Ca2SrGeI2 (space group C2/m, monoclinic) by r²SCAN+rVV10 -> bulk modulus B 23 GPa
Ba4MgTeO8 (space group Cmmm) by r²SCAN+rVV10 -> bulk modulus B 99 GPa
Fe5Pt4Au (space group P4/m) by r2SCAN -> bulk modulus B 205 GPa
Nb2TaC2 (space group R-3m, rhombohedral) by r2SCAN -> bulk modulus B 264 GPa
Li3SbO6H6Cl2 (space group R-3m, rhombohedral) by r²SCAN+rVV10 -> bulk modulus B 34 GPa
manganese(IV) oxide (space group Pa-3, cubic) by r2SCAN -> bulk modulus B 274 GPa; vs experimental value: MnO2 (phase not stated): bulk modulus 340 GPa (polycrystal, adiabatic, Birch-Murnaghan fit, initial density 4.31 g/cm3, shock-wave Hugoniot)
PtCa (space group P4/mmm, tetragonal) by r2SCAN -> bulk modulus B 74 GPa
Sn3In8Zn4MoSb16 (space group P-4m2, tetragonal) by r²SCAN+rVV10 -> bulk modulus B 49 GPa
Sr2Ba2GeTe2 (space group Fdd2, orthorhombic) by r²SCAN+rVV10 -> bulk modulus B 30 GPa
MoK2O3S (space group C2/m, monoclinic) by r2SCAN -> bulk modulus B 26 GPa
Mg3BN3 (space group P4/mmm) by r2SCAN -> bulk modulus B 124 GPa
B2SO6 (space group Ibam, orthorhombic) by r²SCAN+rVV10 -> bulk modulus B 86 GPa